Calculated properties

Task: estimate the r2SCAN result for GaZr₂SbSe₂ in P4̄m2.
Answer: bulk modulus B0 107 GPa

Task: estimate the r2SCAN result for strontium cerium oxide (SrCe₂O₄) in R3̄m.
Answer: bulk modulus B0 110 GPa

Task: estimate the r2SCAN+rVV10 result for K2SrNi4Ge4 in I4/mmm.
Answer: bulk modulus B0 19 GPa

Q: What does PBEsol give for LaZr₄C₂N₃ in R3̄m?
A: The bulk modulus B0 is 225 GPa.

Q: What does r2SCAN give for the Ta-W-Re-Al compound Ta₂WRe₄Al in I4/mmm?
A: The bulk modulus B0 is 296 GPa.

Task: estimate the r2SCAN result for TiB3O6 in C2/c.
Answer: bulk modulus B0 126 GPa

Q: What does r2SCAN give for Ca3GeSe2S2 in Cc?
A: The bulk modulus B0 is 48 GPa.

Task: estimate the r2SCAN result for alpha-MoSi2 in I4/mmm.
Answer: bulk modulus B0 220 GPa
Experimentally, it has a bulk modulus of 210 GPa.

Task: estimate the r2SCAN+rVV10 result for indium aluminum antimonide (In₂AlSb₃) in I4̄m2.
Answer: bulk modulus B0 50 GPa

Task: estimate the r2SCAN result for lanthanum nickel germanide (LaNi₉Ge₂) in I4₁/amd.
Answer: bulk modulus B0 170 GPa

Task: estimate the r2SCAN+rVV10 result for HoAsO₄ in I4₁/a.
Answer: bulk modulus B0 174 GPa

Q: What does r2SCAN give for molybdenum platinum zinc nitride (Mo₆PtZn₃N₂) in R32?
A: The bulk modulus B0 is 258 GPa.

Q: What does r2SCAN give for α-BiTaO₄?
A: The bulk modulus B0 is 105 GPa.

Task: estimate the r2SCAN result for Zr15GeO32 in P1.
Answer: bulk modulus B0 200 GPa

Q: What does r2SCAN+rVV10 give for BaAl₂Si₃S₁₀ in P4/mcc?
A: The bulk modulus B0 is 21 GPa.

Task: estimate the r2SCAN result for U2ZrN3 in P-3m1.
Answer: bulk modulus B0 217 GPa

Q: What does r2SCAN give for gadolinium manganese gallium oxide (Gd₈MnGa₇O₂₄) in P2₁/c?
A: The bulk modulus B0 is 192 GPa.

Task: estimate the r2SCAN+rVV10 result for La₂SbTe in P4/mmm.
Answer: bulk modulus B0 60 GPa

Q: What does r2SCAN give for FeGaB in Cmcm?
A: The bulk modulus B0 is 157 GPa.

Q: What does r2SCAN give for the Mg-Cr-Pt-Cu compound MgCr₂Pt₈Cu in P4/mmm?
A: The bulk modulus B0 is 211 GPa.

Task: estimate the r2SCAN+rVV10 result for barium copper indium sulfide (BaCuInS₃) in Pmn2₁.
Answer: bulk modulus B0 43 GPa

Q: What does r2SCAN give for chalcopyrite In₀.₅Ga₀.₅As?
A: The bulk modulus B0 is 64 GPa.

Q: What does r2SCAN give for Hf₂SbN₂ in Fddd?
A: The bulk modulus B0 is 112 GPa.

Task: estimate the PBEsol result for Ni₁₂Si₃Sb in Im3̄m.
Answer: bulk modulus B0 227 GPa